Simulation summary

[PBEsol] Si: silicon with 3 N and 1 Si added, in charge state +1, structure 8ea56f: energy relative to the starting structure = -0.23 eV